r²SCAN+rVV10 gives Sr4Sb2N (space group I4/mmm) a computed energy gap of 0.0 eV.
r2SCAN gives the Hf-Ni-Ru compound Hf5NiRu4 (space group P4/mmm) a net magnetic moment μ of 0.0 μB/atom.
r2SCAN gives La2Ag3AuGa4 (space group P-4m2) a N_5d(E_F) of La in states/(eV·La atom) of 1.14, a N_4f(E_F) of La in states/(eV·La atom) of 0.11, a N_4d(E_F) of Ag in states/(eV·Ag atom) of 0.097, a N_5d(E_F) of Au in states/(eV·Au atom) of 0.15, a N_4s(E_F) of Ga in states/(eV·Ga atom) of 0.047 and a N_4p(E_F) of Ga in states/(eV·Ga atom) of 0.60.
r²SCAN+rVV10 predicts that sodium silver rhodium bromide (Na2AgRhBr6) (space group R3) has a V_zz at the Ag nucleus of -0.195 ×10²¹ V/m², a silver electric field gradient (EFG) asymmetry parameter of 0.00, a V_zz at the Rh nucleus of -0.35 ×10²¹ V/m² and a rhodium electric field gradient (EFG) asymmetry parameter of 0.00.
r2SCAN gives the Sr-Zn-Sn compound SrZnSn (space group P63/mmc) an occupation n_3d per Zn atom of 10, an occupied Zn 3d band centre relative to E_F of -7.84 eV, an occupation n_5s per Sn atom of 1.7, an occupied Sn 5s band centre relative to E_F of -7.66 eV, an occupation n_5p per Sn atom of 4.3 and an occupied Sn 5p band centre relative to E_F of -2.18 eV.
r²SCAN+rVV10 gives barium copper uranium selenide (Ba2Cu2USe5) (space group C2/m) a V_zz at the Ba nucleus of 5.38 ×10²¹ V/m², a barium electric field gradient (EFG) asymmetry parameter of 0.67, a Ba quadrupolar coupling constant C_Q (absolute value) of 30.7 MHz, a highest Ba NQR frequency of 16.5 MHz, a V_zz at the Cu nucleus of 1.82 ×10²¹ V/m² and a copper electric field gradient (EFG) asymmetry parameter of 0.24.
r2SCAN gives magnesium ruthenium arsenide (Mg2Ru2As) (space group P4/mbm) a V_zz at the Mg nucleus of 2.44 ×10²¹ V/m², a magnesium electric field gradient (EFG) asymmetry parameter of 0.28, a Mg quadrupolar coupling constant C_Q (absolute value) of 11.8 MHz, a highest Mg NQR frequency of 3.47 MHz, a V_zz at the Ru nucleus of -1.77 ×10²¹ V/m² and a ruthenium electric field gradient (EFG) asymmetry parameter of 0.41.
r2SCAN predicts that KTiIO6 (space group P312) has an energy offset between the first and second valence bands of 0.28 eV.
HSE06 predicts that rubidium hexafluorostannate (space group P-3m1) has a computed energy gap of 7.9 eV.
r²SCAN+rVV10 gives C6H5Cl2NO (space group P21/c) a N quadrupolar coupling constant C_Q (absolute value) of 0.925 MHz and a highest N NQR frequency of 0.735 MHz.
r2SCAN predicts that cerium neptunium sulfide (Ce4NpS10) (space group I4/m) has an atomic volume of 23 Å3/atom.
r2SCAN gives Ti5Ni4Zn (space group P4/mmm) a density of electronic states at ε_F of 0.82 per eV per atom.
HSE06 gives CaEu(OH)2I2 (space group Cm) a computed energy gap of 2.8 eV.
r2SCAN predicts that copper gallium selenide (Cu5GaSe6) (space group Fmm2) has a formation energy per atom of -0.3 eV per atom.
r2SCAN predicts that Ti5WC6 (space group C2/m) has an average interband ε₂ between 800 and 2500 nm of 15.
r²SCAN+rVV10 gives rubidium potassium gallium chloride (Rb2KGaCl6) (space group P-3m1) a m_e* (∥ ab) of 0.57 mₑ and a m_e* along c of 1.0 mₑ.